C15H12O5 (#2) by r2SCAN+rVV10 shifted to the HSE06 gap -> photon energy at which the direct absorption coefficient reaches 1 μm⁻¹ 3.27 eV, calculated absorption onset relative to the band gap 0.03 eV, photon energy at which the direct absorption coefficient reaches 10 μm⁻¹ 3.30 eV, direct contribution to the absorption coefficient at 589 nm 0.00 per μm, ideal solar cell efficiency for a 0.5 μm thick absorber with direct absorption only 2.4 %